Simulation summary

compound	method	μ_spin(Pt) [μB]
face-centered cubic platinum	PBE+D3	0.00